Calculated properties

With HSE06 ΔSCF on r2SCAN geometries, we obtain for a Ga atom (neighbours O at 1.91, 1.92, 2.01 and 2.03 Å; H at 1.61 Å; nearest metal Ga at 2.93 Å; 1.61 Å from the defect) at an O vacancy holding two H (charge +2; as one H on metal and a hydroxyl; the missing O was bonded to 3 Ga; nearest metals Ga at 1.6 Å, Ga at 2.1 Å, Ga at 2.7 Å, Ga at 2.9 Å and In at 3.4 Å) in amorphous InGaZnO4 (cooled at 3 K/ps) (remark: not checked against measurements; a learned potential made the glass; includes a lasting rearrangement of the glass; without the cell's charged background, about 0.2 eV higher per unit of positive charge) a core-level Ga 2p binding-energy shift (relative to its element's mean in the defect-free film) of 0.11 eV.